Crystal & Symmetry & System & Theory & Remark & ΔE$_{rxn}$ per atom removed (overall reaction) [eV] \\
\hline
bulk crystalline AlF$_3$ & R-3c & etch reaction AlF3(s) + 2 iPrOH(g) → AlF(OiPr)2(g) + 2 HF(g) & ωB97M-V//r²SCAN+rVV10 & only r2SCAN+rVV10 has a lab check's verdict & 4.17 \\
sixfold-coordinated site on GaF$_3$(01$\bar{1}$2) & - & reaction Ga* + 3 F* + 3 HBr(g) → Ga vacancy + GaBr3(g) + 3 HF(g) at a top Ga atom (originally bonded to 6 F), 2.01 nm² cell & RPBE//r²SCAN+rVV10 & r2SCAN+rVV10 missed its lab check on which materials etch & 0.55 \\
bulk crystalline InF$_3$ & R-3c & etch reaction InF3(s) + 2 PEt3(g) → InF3(PEt3)2(g) & rev-vdW-DF2//r²SCAN+rVV10 & only r2SCAN+rVV10 has a lab check's verdict & 0.15 \\
β-ZrF4(100) & - & reaction Zr* + 4 F* + 2 Htfac(g) → Zr vacancy + ZrF2(tfac)2(g) + 2 HF(g) (tfac = trifluoroacetylacetonate) at a top Zr atom (originally bonded to 6 F), 1.54 nm² cell & ωB97M-V//r²SCAN+rVV10 & r2SCAN+rVV10 missed its lab check on which materials etch & 2.92 \\
fluorinated monoclinic ZrO2(-111), with 18.0 F per nm² & - & reaction Zr* + 4 F* + CH3COOH(g) → Zr vacancy + ZrF3(CH3COO)(g) + HF(g) at a top Zr atom (originally bonded to 6 F; already out on the surface, 6.4 Å from its lattice site), in a rebuilt form of the surface, 1.33 nm² cell & HSE06-D3(BJ)//r²SCAN+rVV10 & r2SCAN+rVV10 missed its lab check on which materials etch; the surface has many rebuilt forms, and lower ones may exist; the surface is metastable, as it has a lower form & 2.57 \\
bulk crystalline MgF$_2$ & P42/mnm & etch reaction MgF2(s) + iPrOH(g) → MgF(OiPr)(g) + HF(g) & r²SCAN+rVV10 & - & 5.03 \\
ZrF$_4$ (amorphous) & - & reaction Zr* + 4 F* + SiI4(g) → Zr vacancy + ZrF3I(g) + SiFI3(g) at a top Zr atom (originally bonded to 6 F), 1.39 nm² cell & ωB97M-V//r²SCAN+rVV10 & r2SCAN+rVV10 missed its lab check on which materials etch; one site of one small amorphous model & 2.75 \\